crystal  space group  theory  result
Na₂HgNiF₆  P2₁/c  r²SCAN+U  number of 5d electrons per mercury atom in filled states 9.9; centroid of the occupied Hg 5d PDOS (E_VBM = 0) -4.40 eV; number of 3d electrons per nickel atom in filled states 8.1; centroid of the occupied Ni 3d PDOS (E_VBM = 0) -1.74 eV; number of 2p electrons per fluorine atom in filled states 5.7; centroid of the occupied F 2p PDOS (E_VBM = 0) -2.92 eV
Cs₃Mn₂Br₂Cl₅  I4/mmm  r²SCAN+U+rVV10  number of 3p electrons per chlorine atom in filled states 5.7; centroid of the occupied Cl 3p PDOS (E_VBM = 0) -1.84 eV
Ni3Cu  I4/mmm  r2SCAN  number of 3d electrons per nickel atom in filled states 8.9; centre of gravity of the occupied Ni 3d states with respect to the Fermi energy -2.00 eV; number of 3d electrons per copper atom in filled states 9.7; centre of gravity of the occupied Cu 3d states with respect to the Fermi energy -3.09 eV
YScZnAl  F4̄3m  r2SCAN  number of 3p electrons per aluminum atom in filled states 2.7; centre of gravity of the occupied Al 3p states with respect to the Fermi energy -1.96 eV
NaAg₂GeF₈  P2/m  r²SCAN+rVV10  number of 4d electrons per silver atom in filled states 9.6; centroid of the occupied Ag 4d PDOS (E_VBM = 0) -1.69 eV; number of 4s electrons per germanium atom in filled states 0.5; centroid of the occupied Ge 4s PDOS (E_VBM = 0) -9.16 eV; number of 4p electrons per germanium atom in filled states 0.7; centroid of the occupied Ge 4p PDOS (E_VBM = 0) -6.38 eV
KDy(C₂O₄)(SO₄)·H₂O  P2₁/c  r²SCAN+rVV10  number of 2p electrons per carbon atom in filled states 1.8; centroid of the occupied C 2p PDOS (E_VBM = 0) -6.52 eV; number of 3p electrons per sulfur atom in filled states 1.2; centroid of the occupied S 3p PDOS (E_VBM = 0) -5.88 eV; number of 2p electrons per oxygen atom in filled states 4.8; centroid of the occupied O 2p PDOS (E_VBM = 0) -3.08 eV
Ni7GaBi2As2  I4/mmm  r2SCAN  number of 6s electrons per bismuth atom in filled states 1.8; centre of gravity of the occupied Bi 6s states with respect to the Fermi energy -11.19 eV; number of 6p electrons per bismuth atom in filled states 3.2; centre of gravity of the occupied Bi 6p states with respect to the Fermi energy -3.52 eV; number of 4s electrons per arsenic atom in filled states 1.7; centre of gravity of the occupied As 4s states with respect to the Fermi energy -11.51 eV
Y₃Pd₂In₄  P6̄  r2SCAN  number of 4d electrons per yttrium atom in filled states 2.0; centre of gravity of the occupied Y 4d states with respect to the Fermi energy -2.20 eV; number of 4d electrons per palladium atom in filled states 9.3; centre of gravity of the occupied Pd 4d states with respect to the Fermi energy -3.45 eV; number of 5s electrons per indium atom in filled states 1.1; centre of gravity of the occupied In 5s states with respect to the Fermi energy -5.98 eV
C21H14F2O2  P-1  r²SCAN+rVV10  number of 2p electrons per carbon atom in filled states 2.8; centroid of the occupied C 2p PDOS (E_VBM = 0) -4.87 eV; number of 1s electrons per hydrogen atom in filled states 0.7; centroid of the occupied H 1s PDOS (E_VBM = 0) -5.83 eV; number of 2p electrons per oxygen atom in filled states 4.5; centroid of the occupied O 2p PDOS (E_VBM = 0) -3.94 eV
Au₂Al  Pnma  r2SCAN  number of 5d electrons per gold atom in filled states 9.6; centre of gravity of the occupied Au 5d states with respect to the Fermi energy -5.57 eV; number of 3p electrons per aluminum atom in filled states 2.5; centre of gravity of the occupied Al 3p states with respect to the Fermi energy -4.80 eV
C₂₂H₁₈CuN₁₀O₁₄S₄  P1̄  r²SCAN+rVV10  number of 3d electrons per copper atom in filled states 9.2; centroid of the occupied Cu 3d PDOS (E_VBM = 0) -2.32 eV; number of 2p electrons per carbon atom in filled states 2.6; centroid of the occupied C 2p PDOS (E_VBM = 0) -5.17 eV; number of 2p electrons per oxygen atom in filled states 4.4; centroid of the occupied O 2p PDOS (E_VBM = 0) -3.93 eV
Co₃IrTe₈  C2/m  r²SCAN+rVV10  number of 5p electrons per tellurium atom in filled states 4.1; centre of gravity of the occupied Te 5p states with respect to the Fermi energy -3.39 eV
C₄H₅N₃BrCl  P1̄  r²SCAN+rVV10  number of 4p electrons per bromine atom in filled states 5.0; centroid of the occupied Br 4p PDOS (E_VBM = 0) -2.64 eV; number of 3p electrons per chlorine atom in filled states 5.7; centroid of the occupied Cl 3p PDOS (E_VBM = 0) -0.89 eV
Zn₁₁Ga₁₇Al  Cm  r2SCAN  number of 3p electrons per aluminum atom in filled states 2.2; centre of gravity of the occupied Al 3p states with respect to the Fermi energy -4.89 eV
Mn₇Sb(PO₄)₁₂  P1  r²SCAN+U  number of 3d electrons per manganese atom in filled states 4.7; centre of gravity of the occupied Mn 3d states with respect to the Fermi energy -4.23 eV; number of 5s electrons per antimony atom in filled states 0.6; centre of gravity of the occupied Sb 5s states with respect to the Fermi energy -10.56 eV; number of 5p electrons per antimony atom in filled states 1.1; centre of gravity of the occupied Sb 5p states with respect to the Fermi energy -7.17 eV
KLiSr₂Cl₆  R3  r²SCAN+rVV10  number of 3p electrons per potassium atom in filled states 6.0; centroid of the occupied K 3p PDOS (E_VBM = 0) -10.75 eV; number of 3p electrons per chlorine atom in filled states 5.8; centroid of the occupied Cl 3p PDOS (E_VBM = 0) -0.75 eV
C14H28Cu2O20  P-1  r²SCAN+rVV10  number of 3d electrons per copper atom in filled states 9.2; centroid of the occupied Cu 3d PDOS (E_VBM = 0) -1.98 eV; number of 1s electrons per hydrogen atom in filled states 0.4; centroid of the occupied H 1s PDOS (E_VBM = 0) -7.31 eV; number of 2p electrons per carbon atom in filled states 2.5; centroid of the occupied C 2p PDOS (E_VBM = 0) -5.30 eV
Co₃Ir  P6̄m2  r2SCAN  number of 3d electrons per cobalt atom in filled states 7.7; centre of gravity of the occupied Co 3d states with respect to the Fermi energy -2.66 eV; number of 5d electrons per iridium atom in filled states 8.0; centre of gravity of the occupied Ir 5d states with respect to the Fermi energy -3.73 eV
InGeF₃  Cm  r²SCAN+rVV10  number of 4p electrons per germanium atom in filled states 1.0; centroid of the occupied Ge 4p PDOS (E_VBM = 0) -4.29 eV; number of 2p electrons per fluorine atom in filled states 5.6; centroid of the occupied F 2p PDOS (E_VBM = 0) -5.09 eV
RbTaV2O8  Pnma  r2SCAN  number of 4p electrons per rubidium atom in filled states 6.0; centroid of the occupied Rb 4p PDOS (E_VBM = 0) -8.07 eV; number of 5d electrons per tantalum atom in filled states 2.3; centroid of the occupied Ta 5d PDOS (E_VBM = 0) -3.62 eV; number of 3d electrons per vanadium atom in filled states 2.9; centroid of the occupied V 3d PDOS (E_VBM = 0) -2.84 eV
BaLaFe₂O₆  Fm3̄m  r²SCAN+U  number of 3d electrons per iron atom in filled states 5.6; centre of gravity of the occupied Fe 3d states with respect to the Fermi energy -6.39 eV; number of 2p electrons per oxygen atom in filled states 5.1; centre of gravity of the occupied O 2p states with respect to the Fermi energy -3.04 eV
MgTi₂O₅ (magnesium dititanate)  C2/c  r2SCAN  number of 3d electrons per titanium atom in filled states 1.9; centroid of the occupied Ti 3d PDOS (E_VBM = 0) -3.13 eV; number of 2p electrons per oxygen atom in filled states 5.0; centroid of the occupied O 2p PDOS (E_VBM = 0) -2.27 eV
BaPt₂Sn  Pmmn  r2SCAN  number of 5p electrons per tin atom in filled states 3.0; centre of gravity of the occupied Sn 5p states with respect to the Fermi energy -3.54 eV
Rb₂BaCdSb₂  Pmc2₁  r²SCAN+rVV10  number of 5s electrons per antimony atom in filled states 1.8; centroid of the occupied Sb 5s PDOS (E_VBM = 0) -8.13 eV; number of 5p electrons per antimony atom in filled states 4.7; centroid of the occupied Sb 5p PDOS (E_VBM = 0) -1.17 eV